DFT results

r2SCAN gives a (100) slab of Fe7Rh [Im-3m, #229] a surface energy of 2.48 J/m².
HSE06+D3 predicts that InAsSe3 [Cmc21] has a ΔEf of -0.38 eV/atom.
HSE06 predicts that Cd3Zn12VSe16 [R3m, #160] has a theoretical band-gap energy of 1.23 eV.
HSE06 predicts that Mg7CoV8O16 [P-1, #2] has a largest atomic magnetic moment of 2.58 Bohr magnetons and a spontaneous magnetization of 0.00 T.
optB86b-vdW predicts that LaBeN [Cmcm, #63] has a ρ_calc of 5.54 g cm⁻³, a formation energy ΔEcp relative to the most competing phases of -8 meV atom⁻¹ and a DOS at EF of 0.34 per eV per atom.
BEEF-vdW, on RPBE's structures gives a (11-22) slab of NiAs-type CuSn a H adsorption energy (BEEF-vdW) of 0.28 eV.
r2SCAN+rVV10 gives Cs2Gd6N2Te7 [C2/m, #12] (remark: the magnetic order is undecided) a net spin moment of 0.00 Bohr magnetons per atom.
r2SCAN+rVV10 predicts that Sn4Sb2P [R-3m, #166] has an atomic volume of 27.0 A^3/atom.
r2SCAN+rVV10 gives CuGeAsS [Pca21, #29] a ΔEf of -0.24 eV/atom.
r2SCAN+rVV10 predicts that cubic magnesium germanide has an atomic volume of 21.2 A^3/atom.
r2SCAN, from the Fermi surface gives Ti2Ta4Al7 [R-3m] an average plasma frequency of 2.95 eV.
RPBE gives a (131) slab of DyMg2In3 [Cmmm, #65] an E_ads of OH (RPBE) of -1.49 eV, a DFT-RPBE adsorption energy E_ads of Cl of -1.96 eV and a Cl adsorption energy minus OH adsorption energy (RPBE) of -0.474 eV.